Simulation summary

- Au6 Hg2 Pt3 Zn1 (space group Cmm2, #35), -2% (100) biaxial strain: DFT (PBEsol) wavenumber of the lowest-lying optical phonon at the Brillouin zone centre (negative if imaginary) 48.25 cm⁻¹
- Cu3 Rh2 (space group I4/mmm, #139), external pressure of 8 GPa: r2SCAN meta-GGA average volume per atom 12 Å³ per atom
- CsNa2RhCl6 (space group R-3), on the lattice of CsAg2RhCl6: DFT (PBEsol) wavenumber of the lowest-lying optical phonon at the Brillouin zone centre (negative if imaginary) 43.78 cm⁻¹, average ε_∞ 2.872, static refractive index n(0) averaged over directions 1.695, birefringence n_∥ − n_⊥ relative to the optic axis -0.084
- Ru3 Si2 Ta1 (space group P4/mmm, #123): HSEsol electronic DOS in a window of about ±0.2 eV centered on the Fermi energy 0.406 states/eV per atom
- Ge1 Pt4 Si3 (space group Pm, #6), -3% [001] uniaxial strain: r2SCAN meta-GGA electronic DOS in a window of about ±0.2 eV centered on the Fermi energy 0.223 states/eV per atom, strain energy 8.531 meV/atom, uniaxial stress (tension positive) -5.816 GPa
- Cr3WSb8 (space group P422): SCAN electronic DOS in a window of about ±0.4 eV centered on the Fermi energy 0.527 states/eV per atom, spin polarisation near the Fermi level 21.95 %, maximum local spin moment 3.794 μB
- Al1 N3 P3 Sb5 (space group P3m1, #156), same cell size and shape as In5AlN3P3: DFT-LDA electronic DOS in a window of about ±0.4 eV centered on the Fermi energy 0.348 states/eV per atom
- N2 Si1 Zn1 (space group R-3m, #166), +1% [0001] uniaxial strain: DFT (PBEsol) calculated E_g (direct) 2.803 eV
- WZ GaAs: DFT (PBEsol) wavenumber of the lowest-lying optical phonon at the Brillouin zone centre (negative if imaginary) 56.84 cm⁻¹, isotropic average of the lattice thermal conductivity tensor at 300 K 32.77 W/m·K, lattice thermal conductivity perpendicular to the c axis at 300 K 32.28 W/m·K, isotopically pure lattice thermal conductivity κ_pure at 300 K, averaged over x, y and z 33.35 W/m·K [measured: GaAs (F-43m): thermal conductivity 0.46 W/(cm K), or 46 W/(m K) (300 K)]
- InAl3P3As (space group P3m1): DFT (PBEsol) ΔE_f -0.4 eV atom⁻¹
- PdMn7 (space group Fm-3m): HISS calculated energy band gap 0.0 eV
- S1 Se1 W1 (space group P-6m2, #187), +3.6% shear deformation between [1-100] and [0001]: GFN1-xTB (tight binding) (remark: doubtful: it relaxed to a cell whose proportions differ from the given one's by over 8%) wavenumber of the lowest-lying optical phonon at the Brillouin zone centre (negative if imaginary) 21.49 cm⁻¹
- As2 Nb1 Ta1 (space group Pc, #7): DFT (PBEsol) isotropic aggregate V_S 3.191 km s⁻¹, Debye characteristic temperature from elastic data 410.1 K
- Ba2 Ga1 O6 V1 (space group Fm-3m, #225): DFT (PBEsol) ΔE_f -2.6 eV atom⁻¹
- Cd2 Ge1 N4 Si1 (space group I-4, #82): GAM arithmetic mean of the Voigt and Reuss shear moduli 80.27 GPa, modulus of elasticity (Hill average) 202.7 GPa, stiffness matrix element C11 239.2 GPa, stiffness matrix element C12 86.97 GPa, stiffness matrix element C13 114.6 GPa
- Ca2 Ni1 Rh1 Zn1 (space group Imm2, #44), external pressure of 6 GPa: r2SCAN meta-GGA lattice parameter a 4.043 Å, unit cell dimension b 8.406 Å, cell parameter along the c axis 5.330 Å, density ρ 5.631 g/cc, mean nearest-neighbour distance 2.607 Å, min. Ca–1NN distance 2.847 Å